DFT results

When Ca2AlGaO5 (P1) is calculated with r2SCAN, the formation enthalpy is -3.00 eV per atom.
When a substitutional silicon impurity at the gallium site (site 1 of 5) in Ba2CuGa7 (#35) (1 in 21) is calculated with r²SCAN+SOC (remark: doubtful), the density of electronic states g(E) within roughly 0.4 eV on either side of the Fermi level is 0.317 states/eV per atom.
We ran SOGGA on Sr2Au2Bi (P4/mbm) and found that its density of electronic states g(E) within roughly 0.4 eV on either side of the Fermi level is 0.509 states/eV per atom.
We ran vdW-DF-cx on TaVMo8Si6 (#5) and found that its density of electronic states g(E) within roughly 0.4 eV on either side of the Fermi level is 0.641 states/eV per atom.
We ran r2SCAN on SrAg2Zn (#166) and found that its density of electronic states g(E) within roughly 0.4 eV on either side of the Fermi level is 0.399 states/eV per atom.
When Pb4SnS3Se2 (#44) is calculated with EV93 (remark: doubtful), the electron band mass is 0.18 mₑ.
When a substitutional lead impurity at the aluminum site (site 7 of 7) in Ti5Al11 (#99) (1 in 22) is calculated with OFR2 (remark: doubtful: it includes the strain energy of another functional's geometry), the ΔE_sub is 1.62 eV.
When the (111) surface of Cs2PoAt6 (Fm-3m) (20.7 Å film) is calculated with r²SCAN+D3(BJ), the calculated E_gap is 1.36 eV.
We ran HSE06 on the (110) surface of Sc5CoAg4 (P4/mmm) (4.6 Å film) (remark: doubtful: it includes the strain energy of another functional's geometry) and found that its surface formation energy is 1.27 J/m2.
We ran HSE06 on a neutral Ca vacancy in Ba2CaSnTe4 (P2/m) (32-atom cell) and found that its calculated width of the largest electronic gap close to E_F is 2.116 eV and its calculated HOMO-LUMO energy gap ΔE_HL is 0.000 eV.
We ran r2SCAN on a neutral iridium antisite on the aluminum site in V6IrAl (#200) (32-atom cell) and found that its mean outward relaxation of the nearest neighbours around the defect is -0.007 Å and its maximum host-atom displacement is 0.012 Å.
When the (11-20) surface of RaO (P63/mmc) (7.8 Å film) is calculated with PBEsol, the ionization potential is 2.13 eV.
We ran PBEsol+SOC on a neutral hydrogen interstitial defect in SrBPO5 (strontium borophosphate) (#152) (24-atom cell) (remark: doubtful: differences from other cells or methods may come from unequal k-meshes, smearings or other settings) and found that its max. atomic spin moment m_s is 0.338 Bohr magnetons.
When a (10-10)-oriented surface of Sc6PtTe2 (#189) (13.4 Å film) is calculated with PBEsol, the surface formation energy is 0.96 J/m2.
We ran HSE06 on a substitutional yttrium impurity at the lanthanum site in LaIrAl6 (#123) (1 in 4) and found that its density of electronic states g(E) within roughly 0.4 eV on either side of the Fermi level is 0.263 states/eV per atom.
When a (001)-oriented surface of PdTeI (#131) (5.6 Å film) is calculated with HSE06, the calculated E_gap is 0.00 eV.
When a substitutional barium impurity at the rubidium site in RbBS3 (#14) (1 in 8) is calculated with HSE06, the lattice parameter a is 7.143 Å, the b-axis length is 11.93 Å, the lattice parameter c is 5.854 Å, the avg. dopant–NN distance (11 neighbors) is 3.506 Å and the volume change per atom is -1.101 %.
We ran AM05 on a neutral niobium antisite on the nickel site (site 3 of 3) in NbNi7 (#187) (24-atom cell) (remark: doubtful: the average over energy may be far from the value at the Fermi level itself, and can even change the other way) and found that its density of electronic states g(E) within roughly 0.4 eV on either side of the Fermi level is 1.086 states/eV per atom.
When Y6NiSiGe (#174) is calculated with r2SCAN, the compression modulus is 64 GPa.
When a neutral Ca vacancy (site 1 of 2) in Ca3AsP2 (P-62m) (36-atom cell, from the pure elements) is calculated with r²SCAN+rVV10, the formation enthalpy is 4.46 eV.
We ran M06-SX on ZrTi2Te6 (#162) and found that its calculated E_gap is 0.00 eV.
We ran WC on two-layer pseudowollastonite (calcium metasilicate) and found that its calculated width of the largest electronic gap close to E_F is 4.894 eV and its calculated HOMO-LUMO energy gap ΔE_HL is 4.894 eV.
We ran HSE06 on a (100)-oriented surface of Ti5IrGa2 (#139) (11.3 Å film) (remark: doubtful: it includes the strain energy of another functional's geometry) and found that its surface formation energy is 1.98 J/m2.
We ran SOGGA11 on a substitutional lead impurity at the aluminum site (12-fold site) in CaRhAl5 (#123) (1 in 20) and found that its ΔE_sub is -0.11 eV.
We ran HSE12s on Cu substituting for Mo in A15 Mo3Si (Pm-3n) (1 in 24) and found that its density of electronic states g(E) within roughly 0.4 eV on either side of the Fermi level is 0.391 states/eV per atom.
When a neutral zirconium vacancy defect in ZrTa2 (#227) (24-atom cell) is calculated with HSE06, the density of electronic states g(E) within roughly 0.4 eV on either side of the Fermi level is 1.043 states/eV per atom.
When Zn substituting for Pd (12-fold site) in Pd7SnP2 (Fmmm) (1 in 21) is calculated with optPBE-vdW, the ΔE_sub is 0.95 eV.
When a neutral sulfur vacancy defect (site 5 of 9) in Ta2W3S9Se (#160) (45-atom cell, from the pure elements) is calculated with r²SCAN+rVV10, the formation enthalpy is 3.11 eV.
When GaGeSe (#12) is calculated with r²SCAN+D3(BJ), the modulus of rigidity (Hill average) is 23.58 GPa, the VRH-averaged elastic modulus E is 58.41 GPa and the isotropic Poisson ratio (VRH) is 0.238.
We ran PBEsol on a (101)-oriented surface of Ta3Al2 (#127) (10.8 Å film) and found that its surface formation energy is 2.75 J/m2.
We ran sX-LDA on a nanosheet of Bi3Sb3S4Te5 (#1) (2 layers) (remark: doubtful) and found that its ionization potential is 5.17 eV.
When the (001) surface of MgGa12 (Im-3) (7.7 Å film) is calculated with HSE06 (remark: doubtful: it includes the strain energy of another functional's geometry), the surface formation energy is 0.51 J/m2.